First-principles data

DFT (r2SCAN) gives Sc3AgN (Imma, No. 74) a states at the Fermi level of 0.84 per eV per atom. DFT (r2SCAN) gives Fe2CrAl (P4/mmm, No. 123) a states at the Fermi level of 0.77 per eV per atom. DFT (r2SCAN) predicts that NiPd2Zn5 (I4/mmm, No. 139) has a states at the Fermi level of 0.36 per eV per atom. r²SCAN+rVV10 gives La4PtPSe2 (P2/m) a states at the Fermi level of 0.72 per eV per atom.